## scheelite-type scandium vanadate (I4_1/a, No. 88), nickel dopant on a vanadium site, 1 in 4
optB88-vdW results
remark: doubtful: it includes the strain energy of another functional's geometry
energy of substitution: 8.83 eV

## triclinic Ga6AlAs4Sb3 (P1, No. 1), phosphorus dopant on an arsenic site (site 2 of 4), 1 in 8
r2SCAN+D3(BJ)+SOC results
remark: doubtful: it includes the strain energy of another functional's geometry
energy of substitution: -0.03 eV

## hexagonal ordered HfSb0.25As0.5P0.25 (P-6m2, No. 187), gallium dopant on an antimony site, 1 in 4
DFT-PBEsol results
remark: doubtful
energy of substitution: 0.94 eV

## tetragonal SnS2 (tin disulfide) (I4_1/amd, No. 141), palladium dopant on a tin site, 1 in 8
DFT-HSE06 results
remark: doubtful: it includes the strain energy of another functional's geometry
energy of substitution: 0.58 eV